Calculated properties

r²SCAN predicts that LaY2Ga3N6 in C2 has an E<sub>mix</sub> (ref. LaGaN<sub>2</sub> and YGaN<sub>2</sub>, both P3121) of -2.645 meV atom⁻¹.
WC gives La<sub>2</sub>YGa<sub>3</sub>N<sub>6</sub> in C2 (remark: doubtful: it includes the strain energy of another functional's geometry) an E<sub>mix</sub> (ref. LaGaN<sub>2</sub> and YGaN<sub>2</sub>, both P3121) of 2.868 meV atom⁻¹.